transition-state theory on optB88-vdW//r2SCAN+rVV10 (no better than guessing on published processes) run on clean Mo(110) vs. amorphous SiO2 with 4.1 OH/nm², initial uptake of MoOCl4 after the inhibitor acetylacetone (enol) (100 Pa; a layer with a one-molecule gap in each cell wherever it stays), gas-phase precursor at a pressure of 10 Pa (remark: r2SCAN+rVV10 missed its lab check on sticking probabilities; first steps on ideal surfaces, not a film's selectivity; one patch of a glass that a learned potential made; the slab has a lower form; this approach missed its lab check on selectivity; uptake on Mo(110) may be too high) finished: log10 of the uptake rate on Mo(110) over that on SiO2 (250 °C) = 1.1, log10 of the uptake rate on Mo(110) over that on SiO2 (400 °C) = 1.9, log10 of the uptake rate on Mo(110) over that on SiO2 (550 °C) = 2.4